Ni2P (P31m), neutral P-on-Ni antisite (11-fold site), 27-atom cell by DFT-PBE → density of states within about 0.4 eV of the Fermi energy 0.560 states/eV per atom
C15 KBi2, neutral K antisite on the Bi site, 24 atoms/cell by DFT-r2SCAN (remark: doubtful: the k-mesh, or the interpolation on it, may be too coarse) → density of states within about 0.4 eV of the Fermi energy 0.260 states/eV per atom
Ru5Ni (Pmn21) by rVV10 → density of states within about 0.4 eV of the Fermi energy 1.070 states/eV per atom
hafnium zirconium titanium nitride (HfZrTiN3) (P3m1) by DFT-PBEsol → density of states within about 0.4 eV of the Fermi energy 0.343 states/eV per atom
ordered Zr0.5Ti0.5PtSi2 (Pm), substitutional Au impurity at the Pt site (site 1 of 2), doped with 25% gold by DFT-r2SCAN → density of states within about 0.4 eV of the Fermi energy 0.364 states/eV per atom
platinum telluride (PtTe2) (P-3m1) by PBE+D3(BJ) → density of states within about 0.4 eV of the Fermi energy 0.382 states/eV per atom
C14 HfAl2 by LAK → density of states within about 0.4 eV of the Fermi energy 0.306 states/eV per atom
Nb-Cd-In compound Nb6CdIn (Pm-3) by DFT-PBEsol → density of states within about 0.4 eV of the Fermi energy 1.337 states/eV per atom, frequency of the highest optical mode at Γ in the computed cell 208.8 cm⁻¹
Ni8GeSi7 (Cm) by DFT-r2SCAN → density of states within about 0.4 eV of the Fermi energy 0.273 states/eV per atom
cubic Laves phase LuAl2 (Fd-3m), neutral H interstitial, 24-atom cell by DFT-PBEsol → density of states within about 0.4 eV of the Fermi energy 0.458 states/eV per atom
vanadium nitride (VN) (P63/mmc), substitutional S impurity at the N site, doped with 25% sulfur by WC → density of states within about 0.4 eV of the Fermi energy 0.605 states/eV per atom
potassium nickel selenide (KNi2Se2) (I4/mmm), neutral missing Ni atom, 25 atoms/cell by DFT-PBEsol → density of states within about 0.4 eV of the Fermi energy 1.020 states/eV per atom
PtRuPd2Ni2Si3 (Amm2) by DFT-PBE → density of states within about 0.4 eV of the Fermi energy 0.457 states/eV per atom
ordered TiGe0.5Si1.5 (C2221), substitutional As impurity at the Ge site, 1 of 4 replaced by DFT-PBEsol → density of states within about 0.4 eV of the Fermi energy 0.324 states/eV per atom
Ge4Si3C (R3m), substitutional As impurity at the Ge site (site 2 of 4), 1 of 16 replaced by DFT-PBE → density of states within about 0.4 eV of the Fermi energy 0.118 states/eV per atom
β-NiMn, neutral missing Mn atom, 32 atoms/cell by DFT-PBE → density of states within about 0.4 eV of the Fermi energy 0.654 states/eV per atom, DOS spin polarization near E_F -36.18 %, net spin magnetic moment per cell 66.72 Bohr magnetons, maximum spin magnetic moment on a single atom 3.547 Bohr magnetons